First-principles data

Y4AuS2 (yttrium gold sulfide) (space group No. 63) by r2SCAN => E_f -1.61 eV per atom
CdGeO3 (cadmium metagermanate) (space group No. 15) by r2SCAN => Cd 4d electron count per atom (filled states) 9.9, occupied Cd 4d band center relative to the valence band maximum -6.00 eV, Ge 4s electron count per atom (filled states) 0.5, occupied Ge 4s band center relative to the valence band maximum -7.36 eV, Ge 4p electron count per atom (filled states) 1.0, occupied Ge 4p band center relative to the valence band maximum -4.15 eV
Rb3Ag(SeO4)2 (space group No. 164) by r2SCAN with spin–orbit coupling => valence-band spin splitting 0.00 meV, valence-band spin-splitting coefficient α 0.00 eV Å, spin splitting of the conduction band 0.00 meV, conduction-band spin-splitting constant α 0.00 eV Å
Sr4SiP4 (space group No. 137) by r2SCAN+rVV10 => dE_g/dP -27.9 meV/GPa, computed dE_g/d ln V 1.48 eV, computed aV (lowest direct gap) 1.42 eV, inverse volume compressibility 53.2 GPa
Y4InSnN (space group Cmcm) by r2SCAN => computed band gap including spin-orbit coupling 0.00 eV
RhSnTe (rhodium tin telluride) (space group No. 14) by r2SCAN => G 59.3 GPa, tensile modulus 149 GPa, Poisson's ratio ν 0.26, crystallographic density Dx 8.55 g/cc, inverse volume compressibility 101 GPa, universal elastic anisotropy index 0.60
Cs2CoAt4 (space group No. 11) by r2SCAN+rVV10 => magnitude of ms(Co) with SOC 2.38 μ_B
Fe2Ni8Ir intermetallic (space group No. 12) by r2SCAN => net magnetization 1.18 T, spin polarization ratio at the Fermi level -65 %
TiPd2Pt (space group P4/mmm) by r2SCAN => E_f -0.76 eV per atom
Ti6WGa5 (space group C2/m) by r2SCAN => Ti 3d electron count per atom (filled states) 2.9, occupied Ti 3d band center relative to the Fermi level -1.62 eV, W 5d electron count per atom (filled states) 5.1, occupied W 5d band center relative to the Fermi level -1.99 eV, Ga 4s electron count per atom (filled states) 1.1, occupied Ga 4s band center relative to the Fermi level -7.01 eV
Tl2HgReCl8 (space group P-1) by HSE06 => computed smallest direct gap 2.85 eV
MgCoMn3O8 (space group R-3m) by r2SCAN+U => convex hull distance ΔE_hull 48 meV atom⁻¹, crystallographic density Dx 4.38 g/cc
HfSe (hafnium selenide) (space group No. 194) by r2SCAN => ⟨q_Bader⟩(Hf) 1.44 e, ⟨q_Bader⟩(Se) -1.44 e
RaSr3Pd2O4F4 (space group P4mm) by r2SCAN => spin polarization of the current -14 %
C6H7NO3S (space group No. 29) by r2SCAN+rVV10 => m*_DOS (electrons) 4.5 mₑ, conduction band effective density of states Nc at 300 K 2.4e+20 cm⁻³, CB1–CB2 separation 0.00 eV, valence-band hole effective mass 18 mₑ, hole DOS effective mass 19 mₑ, effective DOS Nv (T = 300 K) 2.1e+21 cm⁻³
BaY2Ni4Ga2 intermetallic (space group No. 12) by r2SCAN => σ_abs/V for a small spherical nanoparticle in water at λ = 400–700 nm 20 μm²/μm³, σ_abs/V for a small spherical nanoparticle in water at λ = 700–1350 nm 6.1 μm²/μm³
Tl5Br6 (space group C2/m) by r2SCAN+rVV10 => density of states at the Fermi level with spin-orbit coupling 0.23 per eV per atom
YAlS3 (yttrium aluminum sulfide) (space group No. 148) by r2SCAN => ⟨q_Bader⟩(Y) 2.04 e, ⟨q_Bader⟩(Al) 2.36 e, ⟨q_Bader⟩(S) -1.47 e
V2MoSn intermetallic (space group No. 123) by r2SCAN => closest V–V contact distance 2.59 Å, minimum V–Mo interatomic distance 2.66 Å, minimum V–Sn interatomic distance 2.83 Å
Zn2CoO4 (zinc cobalt oxide) (space group No. 91) by r2SCAN+U => mean atomic volume 10.1 Å³ per atom
Na11Zn2O8 (space group Pmm2) by HSE06 => computed smallest direct gap 0.51 eV
Ca3Mn2Cu2As4 (space group P-3m1) by HSE06 => computed band gap Eg 0.51 eV
TaMn2Ni9 intermetallic (space group No. 123) by r2SCAN => reflectance at a wavelength of 450 nm 61 %, reflectance at a wavelength of 550 nm 59 %, reflectance at a wavelength of 633 nm 60 %, reflectance at a wavelength of 650 nm 59 %
Dy3Si2O6Cl5 (space group No. 12) by r2SCAN => elastic modulus c11 144 GPa, elastic modulus c12 25.1 GPa, elastic modulus c13 55.4 GPa, elastic modulus c22 111 GPa, elastic modulus c23 12.2 GPa, elastic modulus c33 124 GPa